DFT results

amorphous Ga-Zn oxide (Ga:Zn = 1:5), O atom (bonded to 1 Ga and 3 Zn; 3.56 Å from the defect) at interstitial H (charge -1; as a hydroxyl; nearest metals Zn at 2.4 Å, Ga at 2.4 Å, Zn at 2.5 Å, Zn at 2.7 Å and Zn at 2.7 Å) by r2SCAN (remark: not checked against measurements; a learned potential made the glass; metals trap two of the electrons, and in HSE06 such forms are almost never as stable as charge +1; includes a lasting rearrangement of the glass; without the cell's charged background, about 0.2 eV higher per unit of positive charge; with the core hole its sign may differ) → O 1s BE shift (initial state only) vs. mean O BE of the defect-free film 0.55 eV, ΔEB(O 1s, initial state) with respect to the same site in the defect-free cell 0.35 eV
aqueous cleavage of the Si-O bond of Si-OH at a corner of the cube Si8O12, whose other corners bear H (a cluster model of SiO2) by F⁻, 1 M etchant, 3 more waters treated explicitly, associative channel by ωB97M-V/SMD//B3LYP-D4 (remark: this method missed its lab check) → free energy of activation ΔG_act (25 °C, max. rise from reactants or any prior minimum) 110.2 kJ mol⁻¹, common logarithm of the transition-state theory (TST) rate per bond per second in 1 molar etchant at 25 °C -6.5, Eyring log(k2/M⁻¹ s⁻¹) per bond at 25 °C and infinite dilution -6.5
bare TiN(100), surface Ti atom (bonded to 5 N, and to Cl of the adsorbate; 0.1 Å below the adsorbate-free surface's top heavy atom; one of 2 alike) beside intact adsorbed HfCp2Cl2, coverage 0.86 per nm² by RPBE ΔSCF on r2SCAN+rVV10 geometries (remark: its lab check passed, but had no case like this; its calibration, in a metal, may not carry over) → binding energy of the Ti 2p3/2 photoemission line (zero at the Fermi level, calibrated using one measured line) 454.88 eV
one adsorbed Mn atom on an Fe(100) substrate by transition-state theory on r2SCAN+rVV10 with RPBE's prefactor (remark: this method missed its lab check on barriers; functionals disagree on its spin) → hopping rate per path in the easiest direction at 25 °C 260000 s⁻¹, hopping rate per path in the easiest direction at 100 °C 6.3e+06 s⁻¹, hopping rate per path in the easiest direction at 250 °C 2.4e+08 s⁻¹, hopping rate per path in the easiest direction at 400 °C 1.8e+09 s⁻¹